- lanthanum cobalt gold nitride (La2CoAuN) [No. 123]: r2SCAN CIELAB lightness 77, color coordinate a* 0.00, b* coordinate in CIELAB colour space 7, C* 7
- magnesium rhodium germanide (Mg4RhGe) [No. 15]: r2SCAN CIELAB lightness 81, color coordinate a* 0.00, b* coordinate in CIELAB colour space 4, C* 4